Computed values

Q: What does harmonic transition-state theory on rev-vdW-DF2 give for the reaction Ir(EtCp)(cod)* + O* → Ir(cyclo[C(CHCH3)CHCHCHCH])(cod)* + OH* on Ir(211) precovered with 7.7 O per nm² (1.82 nm² cell, cod: 1,5-cyclooctadiene) (remark: this method missed its lab check on clean surfaces' barriers; may be too fast, as any rise to the separated fragments isn't counted)?
A: The log10 of the forward rate constant in s⁻¹ (200 °C, per site at unit coverages) is 6.0, the log10 of the forward rate constant in s⁻¹ (300 °C, per site at unit coverages) is 7.3 and the log10 of the forward rate constant in s⁻¹ (400 °C, per site at unit coverages) is 8.2.